Calculated properties

Formula & Symmetry & System & Method & E$_{g}$ (PBEsol) [eV] & experiment \\
\hline
YPt2 & Fd-3m & compare: structure & GGA-PBEsol & 0.00 & band gap = 0 eV (C15, a metal, no gap) \\
TaVH$_{3}$ & P4/nmm & compare: mixture & GGA-PBEsol & 0.00 & - \\
SrIn$_{3}$ & P6$_{3}$/mmc & compare: mixture & GGA-PBEsol & 0.00 & - \\
BaGe(BO$_{3}$)$_{2}$ & R$\bar{3}$ & compare: mixture & GGA-PBEsol & 4.25 & - \\